Compound  Symmetry  Case  Method  Remark  Result
orthorhombic PdWSi  Fmm2  -  TPSS  -  D(E) averaged from about 0.4 eV below to about 0.4 eV above E$_{F}$ 0.828 states/eV per atom
orthorhombic Nb$_{2}$TiCN$_{2}$ (010)  Imm2  t$_{film}$ = 8.7 Å  LDA  doubtful: it includes the strain energy of another functional's geometry  surface energy per unit area 1.89 J/m^2